Crystal, System, Functional, Remark, Result
Co(CO)4* → Co(CO)3* + CO* on Co/Si-terminated CoSi(100) with 13.7 Si/nm² preadsorbed, surface cell area 1.17 nm², harmonic transition-state theory on r2SCAN+rVV10//rev-vdW-DF2, "the same calculation in rev-vdW-DF2 missed its lab check on clean surfaces' barriers; the saddle has no imaginary mode on a rigid slab; the surface itself rearranges; the slab's lower magnetic state isn't used; may be too fast, as any rise to the separated fragments isn't counted", reactive sticking coefficient at 300 °C (log10) 0.0
bare hexagonal La2O3(0001), "Cl atom (in Cl4Si2; bonded to Si, and to La of the surface; one of 2 alike) of reacted Si2Cl6 (split into Cl4Si2 (on La and O) and 2 × Cl (on La)), coverage 0.83 per nm²", r2SCAN on r2SCAN+rVV10 geometries, "other products may be lower; a little less sure, as it converged slowly", "final-state Bader charge of Cl, including the core-hole charge -0.01 e; number of electrons gained by the adsorbate on core-hole formation from Bader analysis, which overestimates the charge transfer 0.17"